| crystal | symmetry | system | functional | remark | static permittivity | measured |
|---|---|---|---|---|---|---|
| rhombohedral LuSF | R-3m, #166 | +2.25% shear strain between [0001] and [11-20] | PBEsol | - | 15.0 | - |
| rhombohedral potassium hexafluoroaluminate | R-3, #148 | - | SOGGA | - | 6.8 | - |
| cubic SnIrZrLi | F-43m, #216 | - | PBEsol | - | 27.6 | - |
| monoclinic cadmium metasilicate | P2_1/c, #14 | +2% uniaxial strain along [010], other dimensions held | PBEsol | - | 9.5 | - |
| LuHOSe | P21/m | - | PBEsol | - | 14.0 | - |
| tetragonal GaAlAu2Ti2 | P-4m2, #115 | - | PBEsol | doubtful | 28.8 | - |
| hexagonal WCs2O3 | P-62c, #190 | - | PBEsol | - | 7.1 | - |
| monoclinic In2MgSe2Te2 | C2, #5 | - | PBEsol | doubtful | 11.4 | - |
| rhombohedral RhCsS2 | R-3m, #166 | - | PBEsol | doubtful | 14.0 | - |
| rhombohedral KNCO | R3m, #160 | - | PBEsol | - | 4.1 | - |
| Sc3In2N5 | Immm | - | r2SCAN | - | 42.9 | - |
| rhombohedral ZnMgO2 | R-3m, #166 | - | PBEsol | - | 16.2 | - |
| trigonal lanthanum scandate | P3m1, #156 | - | PBEsol | - | 23.7 | LaScO3 (Pnma): static permittivity = 30 (298 K) |
| H-type lanthanum disilicate | - | +0.75% uniaxial strain along [010] | r2SCAN | - | 14.1 | - |
| rhombohedral Li2SiTeO6 | R3, #146 | - | PBEsol | - | 10.2 | - |
| tetragonal AlInP2 | P-4m2, #115 | +2% uniaxial strain along [001] | PBEsol | - | 12.2 | - |
| trigonal AlGa2As2P | P3m1, #156 | - | GAM | doubtful | 13.2 | - |
| BaSrTi2O6 | P4mm | -0.8% biaxial strain in the (001) plane | PBEsol | - | 200.4 | unstrained Ba0.5Sr0.5TiO3 (alloy, Pm-3m): static permittivity = 1908 (at 1 kHz) |
| rhombohedral ZnCa2SO6 | R-3, #148 | - | PBEsol | - | 20.5 | - |
| tetragonal AuCuCs2I6 | I4/mmm, #139 | - | PBEsol | doubtful | 16.3 | - |
| trigonal PbAs2O6 | P-31m, #162 | at 7.5 GPa | PBEsol | - | 14.3 | - |
| rhombohedral MgK2Rb2P2 | R-3m, #166 | - | PBEsol | doubtful | 9.8 | - |
| triclinic Au3InO6 | P-1, #2 | - | PBEsol | doubtful: it relaxed to a cell whose proportions differ from the given one's by over 8% | 12.7 | - |
| Cu2AlGaO4 | R-3m | - | r2SCAN+D3(BJ)-ATM | - | 9.4 | - |